Calculated properties

Compound  Space group  System  Method  Remark  Result
rhombohedral Mo3N2  R-3c, no. 167  -  PBEsol+DMFT  -  largest persistent d-electron local moment in the paramagnet 0.107 μB; maximum instantaneous local moment of a d shell 1.721 μB; quasiparticle mass renormalization 1.126
cubic HRb3Te  Pm-3m, no. 221  -  HSE06  -  computed Eg (direct) 3.449 eV
Y2Se3  C2/m  +3% biaxial strain in the (001) plane, other dimensions held  PBEsol  -  computed VBM–CBM gap 1.15 eV
orthorhombic Hf2P2SeTe  Imm2, no. 44  -  PBEsol  without LO-TO splitting  highest-frequency Γ mode without LO–TO splitting 335 1/cm